Calculations on a (150)-oriented surface of scandium digermanide [Cmcm, #63] with r2SCAN yield a specific surface energy of 1.11 J/m².

With r2SCAN, we obtain for a (001)-oriented surface of Re<sub>2</sub>Ti [I4/mmm, #139] a specific surface energy of 3.55 J/m².